{"compound": "orthorhombic MgNb2O5", "space_group": "Cmcm", "method": "DFT-PBEsol", "volume per atom [Å³ per atom]": 14.1}